Relaxed structures from a DFT study of the step O-SiMe3* + MgCp2 → O-Mg(C5H5)* + Si(C5H5)Me3 (earlier: SiMe3(NMe2) binds at O-H and loses NMe2 as HNMe2) on α-cristobalite SiO2(101) with 4.9 single silanols per nm²

They can include metastable forms, forms that only their symmetry keeps from distorting, and reference structures, such as a clean host or a free molecule. Many lattices were held, and may come from another functional. Learned potentials proposed many of the starting structures, and made any amorphous part.

A slab (5 C, 20 H, 1 Mg, 64 O and 32 Si atoms), relaxed in r2SCAN+rVV10 with the first 40 atoms held:
122
Lattice="12.8567 0 0 -2.0524 12.6918 0 0 0 22" pbc="T T F"
H 7.08 2.814 4.75
H 3.353 5.987 4.75
H -0.375 9.16 4.75
H 8.755 12.333 4.75
H 1.73 0.184 5.224
H 10.859 3.357 5.224
H 7.132 6.53 5.224
H 3.405 9.703 5.224
O 5.86 1.102 6.082
Si 6.589 2.542 6.105
O 2.133 4.275 6.082
Si 2.862 5.715 6.105
O 11.262 7.448 6.082
Si -0.866 8.888 6.105
O 7.535 10.621 6.082
Si 8.264 12.061 6.105
O 9.266 0.518 6.524
O 5.539 3.691 6.524
O 1.812 6.864 6.524
O 10.942 10.037 6.524
Si 2.254 0.294 6.593
O 0 2.816 6.648
Si 11.383 3.467 6.593
O 9.129 5.989 6.648
Si 7.656 6.64 6.593
O 5.402 9.162 6.648
Si 3.929 9.813 6.593
O 1.675 12.335 6.648
O 2.383 1.84 7.04
O 11.512 5.013 7.04
O 7.785 8.186 7.04
O 4.058 11.358 7.04
Si 5.232 0.017 7.095
Si 1.505 3.19 7.095
Si 10.634 6.363 7.095
Si 6.907 9.536 7.095
O 7.806 2.577 7.164
O 4.078 5.75 7.164
O 0.351 8.923 7.164
O 9.48 12.096 7.164
Si 9.106 1.721 7.6
O 10.408 2.676 7.618
Si 5.377 4.89 7.606
O 6.679 5.848 7.617
Si 1.651 8.068 7.609
O 2.958 9.017 7.615
Si 10.781 11.238 7.604
O -0.776 12.196 7.615
O 5.277 0.675 8.56
O 1.527 3.829 8.578
O 10.647 7.004 8.575
O 6.906 10.171 8.582
O 8.919 1.142 9.101
O 5.182 4.301 9.099
O 1.453 7.529 9.121
O 10.583 10.664 9.102
O 1.729 11.679 9.908
Si 4.544 0.407 9.965
O 0.029 2.201 9.992
Si 0.849 3.6 10.02
O 9.149 5.376 9.992
Si 9.961 6.779 10.013
O 5.467 8.518 10.038
Si 6.247 9.935 10.032
O 3.526 1.623 10.26
O -0.142 4.833 10.347
O 8.961 8.005 10.341
O 5.225 11.15 10.372
Si 9.396 1.384 10.629
Si 5.629 4.502 10.645
Si 11.076 10.887 10.633
Si 1.91 7.758 10.663
O 10.852 0.762 10.915
O 7.111 3.915 10.907
O 3.372 7.119 10.913
O -0.314 10.283 10.877
O 9.502 2.951 10.988
O 5.727 6.07 11.016
O -1.675 12.461 10.987
O 5.71 0.461 11.101
Si 12.404 1.143 11.13
Si 8.654 4.321 11.128
O 11.115 6.785 11.147
O 2.042 9.314 11.067
O 1.999 3.579 11.162
Si 4.924 7.463 11.157
O 7.414 9.99 11.154
Si 1.226 10.729 11.156
Si 4.992 12.335 11.439
Si 3.316 2.683 11.47
Si -0.401 5.946 11.498
Si 8.741 9.124 11.495
O 8.327 0.604 11.579
O 4.584 3.689 11.579
O 0.847 6.967 11.6
O 10.012 10.118 11.587
O 1.544 11.495 12.511
O -0.212 1.809 12.599
O 8.896 4.986 12.596
O 5.151 8.104 12.634
H 3.203 0.89 12.795
O 3.016 1.847 12.835
H 0.697 1.752 12.93
H 9.809 4.953 12.917
O -0.754 5.214 12.911
H 6.066 8.125 12.947
O 8.387 8.405 12.915
O 4.644 11.672 12.928
H -0.345 4.359 13.086
H 8.793 7.551 13.1
H 5.374 11.278 13.421
Mg 2.858 11.043 13.8
H 3.005 8.16 14.716
C 2.977 9.155 15.141
H 5.142 9.656 15.336
H 0.795 9.545 15.392
C 1.817 9.881 15.508
C 4.108 9.954 15.456
C 2.226 11.135 16.027
C 3.645 11.178 16
H 1.574 11.912 16.403
H 4.262 11.992 16.359

A slab (5 C, 20 H, 1 Mg, 64 O and 32 Si atoms), relaxed in rev-vdW-DF2 with the first 40 atoms held:
122
Lattice="12.8567 0 0 -2.0524 12.6918 0 0 0 22" pbc="T T F"
H 7.08 2.814 4.75
H 3.353 5.987 4.75
H -0.375 9.16 4.75
H 8.755 12.333 4.75
H 1.73 0.184 5.224
H 10.859 3.357 5.224
H 7.132 6.53 5.224
H 3.405 9.703 5.224
O 5.86 1.102 6.082
Si 6.589 2.542 6.105
O 2.133 4.275 6.082
Si 2.862 5.715 6.105
O 11.262 7.448 6.082
Si -0.866 8.888 6.105
O 7.535 10.621 6.082
Si 8.264 12.061 6.105
O 9.266 0.518 6.524
O 5.539 3.691 6.524
O 1.812 6.864 6.524
O 10.942 10.037 6.524
Si 2.254 0.294 6.593
O 0 2.816 6.648
Si 11.383 3.467 6.593
O 9.129 5.989 6.648
Si 7.656 6.64 6.593
O 5.402 9.162 6.648
Si 3.929 9.813 6.593
O 1.675 12.335 6.648
O 2.383 1.84 7.04
O 11.512 5.013 7.04
O 7.785 8.186 7.04
O 4.058 11.358 7.04
Si 5.232 0.017 7.095
Si 1.505 3.19 7.095
Si 10.634 6.363 7.095
Si 6.907 9.536 7.095
O 7.806 2.577 7.164
O 4.078 5.75 7.164
O 0.351 8.923 7.164
O 9.48 12.096 7.164
Si 9.107 1.716 7.622
O 10.418 2.677 7.649
Si 5.378 4.885 7.628
O 6.689 5.848 7.648
Si 1.652 8.063 7.633
O 2.968 9.018 7.646
Si 10.781 11.233 7.627
O -0.766 12.196 7.647
O 5.283 0.679 8.574
O 1.53 3.838 8.589
O 10.653 7.016 8.585
O 6.906 10.181 8.594
O 8.908 1.131 9.133
O 5.168 4.281 9.128
O 10.56 10.651 9.132
O 1.441 7.518 9.155
O 1.733 11.653 9.926
Si 4.536 0.402 9.984
O 0.039 2.174 10.01
Si 0.844 3.597 10.038
O 9.153 5.353 10.001
Si 9.953 6.778 10.027
O 5.468 8.499 10.057
Si 6.237 9.936 10.052
O 3.495 1.618 10.27
O 8.924 7.998 10.349
O -0.178 4.823 10.359
O 5.193 11.148 10.391
Si 9.408 1.363 10.67
Si 5.639 4.472 10.682
Si 1.916 7.733 10.709
Si 11.078 10.855 10.672
O 10.865 0.708 10.945
O 7.126 3.856 10.932
O 3.382 7.065 10.947
O -0.307 10.217 10.891
O 9.551 2.937 11.046
O -1.635 12.435 11.048
O 5.694 0.478 11.146
O 5.771 6.047 11.06
O 2.078 9.294 11.135
Si 12.422 1.12 11.173
O 1.992 3.603 11.199
Si 8.669 4.303 11.164
O 11.103 6.807 11.183
Si 4.939 7.44 11.198
O 7.403 10.013 11.192
Si 1.229 10.708 11.193
Si 3.298 2.669 11.508
Si -0.423 5.931 11.537
Si 8.719 9.106 11.534
Si 4.978 12.33 11.484
O 8.331 0.593 11.638
O 4.591 3.661 11.638
O 10.014 10.088 11.649
O 0.848 6.941 11.663
O -0.203 1.811 12.647
O 8.897 5.001 12.636
O 1.515 11.501 12.554
O 5.164 8.09 12.685
H 3.166 0.843 12.822
O 2.963 1.81 12.868
O -0.806 5.176 12.947
O 8.335 8.359 12.948
H 0.718 1.75 12.979
H 9.82 4.964 12.964
H 6.094 8.114 12.992
O 4.624 11.654 12.983
H -0.422 4.292 13.099
H 8.704 7.469 13.098
H 5.368 11.261 13.477
Mg 2.821 11.024 13.865
H 3.009 8.125 14.774
C 2.953 9.124 15.206
H 0.747 9.468 15.418
H 5.116 9.667 15.45
C 4.066 9.947 15.548
C 1.766 9.827 15.555
C 2.142 11.091 16.092
C 3.566 11.164 16.091
H 1.462 11.858 16.463
H 4.163 11.993 16.472

A slab (5 C, 20 H, 1 Mg, 64 O and 32 Si atoms), relaxed in PBEsol with the first 40 atoms held:
122
Lattice="12.8567 0 0 -2.0524 12.6918 0 0 0 22" pbc="T T F"
H 7.08 2.814 4.75
H 3.353 5.987 4.75
H -0.375 9.16 4.75
H 8.755 12.333 4.75
H 1.73 0.184 5.224
H 10.859 3.357 5.224
H 7.132 6.53 5.224
H 3.405 9.703 5.224
O 5.86 1.102 6.082
Si 6.589 2.542 6.105
O 2.133 4.275 6.082
Si 2.862 5.715 6.105
O 11.262 7.448 6.082
Si -0.866 8.888 6.105
O 7.535 10.621 6.082
Si 8.264 12.061 6.105
O 9.266 0.518 6.524
O 5.539 3.691 6.524
O 1.812 6.864 6.524
O 10.942 10.037 6.524
Si 2.254 0.294 6.593
O 0 2.816 6.648
Si 11.383 3.467 6.593
O 9.129 5.989 6.648
Si 7.656 6.64 6.593
O 5.402 9.162 6.648
Si 3.929 9.813 6.593
O 1.675 12.335 6.648
O 2.383 1.84 7.04
O 11.512 5.013 7.04
O 7.785 8.186 7.04
O 4.058 11.358 7.04
Si 5.232 0.017 7.095
Si 1.505 3.19 7.095
Si 10.634 6.363 7.095
Si 6.907 9.536 7.095
O 7.806 2.577 7.164
O 4.078 5.75 7.164
O 0.351 8.923 7.164
O 9.48 12.096 7.164
Si 9.11 1.72 7.618
O 10.416 2.678 7.636
Si 5.379 4.887 7.623
O 6.686 5.849 7.636
Si 1.654 8.067 7.63
O 2.966 9.018 7.633
Si 10.782 11.235 7.621
O -0.769 12.195 7.635
O 5.283 0.665 8.573
O 1.525 3.826 8.589
O 10.656 7.007 8.582
O 6.895 10.166 8.596
O 8.929 1.165 9.14
O 5.184 4.298 9.128
O 10.563 10.674 9.131
O 1.463 7.557 9.165
O 1.71 11.669 9.933
Si 4.532 0.404 9.98
O 0.014 2.191 10.016
Si 0.838 3.597 10.036
O 9.123 5.371 9.987
Si 9.946 6.778 10.015
O 5.434 8.52 10.072
Si 6.23 9.937 10.055
O 3.504 1.631 10.244
O -0.162 4.837 10.348
O 8.932 8.009 10.318
O 5.212 11.165 10.396
Si 9.384 1.411 10.686
Si 5.608 4.5 10.691
Si 1.887 7.781 10.731
Si 11.042 10.884 10.679
O -0.342 10.276 10.926
O 10.837 0.785 11.016
O 7.098 3.925 10.989
O 3.349 7.144 11.028
O 5.686 0.48 11.137
O 9.498 2.98 11.07
O 5.701 6.071 11.067
O -1.701 12.457 11.064
Si 12.402 1.163 11.2
O 1.986 3.595 11.19
Si 8.644 4.358 11.179
O 11.088 6.796 11.171
Si 4.917 7.482 11.232
O 2.014 9.337 11.174
O 7.397 9.998 11.188
Si 1.192 10.759 11.213
Si 3.29 2.661 11.49
Si -0.433 5.935 11.522
Si 8.711 9.092 11.516
Si 4.972 12.344 11.48
O 8.305 0.626 11.632
O 4.568 3.664 11.628
O 9.987 10.091 11.641
O 0.814 6.966 11.654
O 8.922 5.091 12.623
O 1.481 11.584 12.556
O -0.156 1.861 12.654
O 5.219 8.12 12.705
H 3.137 0.804 12.753
O 2.945 1.779 12.827
H 0.789 1.806 12.927
H 9.864 5.058 12.907
O -0.821 5.169 12.921
H 6.171 8.147 12.946
O 8.33 8.308 12.907
H -0.466 4.266 13.041
H 8.643 7.384 12.987
O 4.599 11.685 12.973
H 5.309 11.234 13.468
Mg 2.789 11.177 13.888
H 3.113 8.354 14.98
C 3.003 9.376 15.345
H 0.78 9.625 15.51
C 1.781 10.042 15.632
H 5.134 10.034 15.583
C 4.068 10.272 15.643
C 2.089 11.353 16.089
C 3.504 11.494 16.098
H 1.367 12.11 16.399
H 4.057 12.376 16.428
